First-principles data

[OFR2] Zr3N2S [P6_3/mmc]: calculated Eg = 0.0 eV
[DFT-LDA] Pb2AlTaO6 [Fm-3m]: V/N = 12 Å^3/atom
[HSE06 hybrid DFT] ZrCuSn [P6_3mc], (0001)-plane biaxial strain: +1%: minimum optical phonon frequency ω_min at the Γ point (imaginary modes negative) = 81.46 cm^-1
[rev-vdW-DF2] InSbO2 [P63/mmc]: average DOS within approximately ±0.2 eV of the Fermi level = 0.162 states/eV per atom
[r2SCAN meta-GGA] BaLaTi2O5 [P4/mmm]: average DOS within approximately ±0.2 eV of the Fermi level = 0.377 states/eV per atom
[DFT (PBEsol)] LaAlTa2O8 [P2/m] (remark: doubtful): conduction-band effective mass = 1.00 m_0
[HSE06 hybrid DFT] TiPd7 [I4/mmm], (100)-plane biaxial strain: +1.2%: average DOS within approximately ±0.2 eV of the Fermi level = 0.466 states/eV per atom, strain energy = 2.493 meV atom⁻¹, average in-plane normal stress (+ tensile, − compressive) = 2.117 GPa
[r2SCAN meta-GGA] HfNbO4 [I-4m2], under 16 GPa pressure: average DOS within approximately ±0.2 eV of the Fermi level = 0.601 states/eV per atom, Drude ħω_p (rms average over x, y and z) = 2.965 eV, unscreened plasma energy in the basal plane = 3.338 eV, free-carrier plasma energy in the c direction = 2.022 eV, orientation-averaged ρλ product = 15.65 10⁻¹⁶ Ω m², (ρλ)_ab = 14.13 10⁻¹⁶ Ω m²
[rVV10] tantalum diselenide [R-3m], -2.25% axial strain along [11-20] at fixed cross-section: minimum optical phonon frequency ω_min at the Γ point (imaginary modes negative) = 140.2 cm^-1
[HSE06 hybrid DFT] KTlS3 [Cmc2_1], +2.25% shear, axes [001] and [010]: calculated Eg = 1.8 eV
[r2SCAN meta-GGA] MnPtO4 [I4_1md] (remark: not the ground state): magnetic moment per atom = 0.5 μB/atom
[rVV10] SnTiS2Se2 [P3m1]: C44 = 7.14 GPa, VRH Poisson's ratio = 0.285